H-covered GaN(0001) surface, neutral Sb atom on N's site, H on three top atoms in four, 1.05 nm² cell by ωB97M-V//r²SCAN+rVV10 (remark: r2SCAN+rVV10 missed its lab check; includes a rearrangement of the surface) -> fourth-layer segregation energy, referenced to the sixth layer, negative if favourable -0.53 eV
HfO2 (space group Pca21), N on O's site next to N on O's site, charge -1, spin 1/2, on the O site with 3 Hf at a mean 2.10 Å and the O site with 4 Hf at a mean 2.18 Å, about C1 symmetry, nucleus: O with 4 Hf at 2.12 to 2.26 Å, 2.8 Å from the atom with the most spin by HSE06 (remark: this charge is never the stable one; the electron may be partly the host's own) -> ¹⁷O A_iso -8.73 MHz, ¹⁷O anisotropic hfi parameter (A∥ − a)/2 -4.10 MHz, electric quadrupole interaction constant eQV_zz/h of O-17 -1.18 MHz, nuclear quadrupole coupling asymmetry η 0.59, integrated spin magnetization in the atom's Voronoi volume 0.024 electrons, Ns↑ − Ns↓ in the atom's PAW sphere 0.001 electrons